First-principles data

r2SCAN predicts that ordered Zr0.6Ti0.4O (space group C2/m) has a V/N of 12.6 Å3/atom.

HISS predicts that PdTa8(100) surface (space group I4/mmm) (9.6 Å thick film) has a work function of 3.73 eV.